r²SCAN+rVV10 predicts that SrCa2InO (space group P4/mmm, no. 123) has a reflectivity at 450 nm of 36 %, a reflectivity at 550 nm of 34 %, a reflectivity at 633 nm of 28 % and a reflectivity at 650 nm of 28 %. r²SCAN predicts that TiCo4Zn (space group F-43m, no. 216) has a reflectivity at 450 nm of 59 %, a reflectivity at 550 nm of 61 %, a reflectivity at 633 nm of 61 % and a reflectivity at 650 nm of 62 %.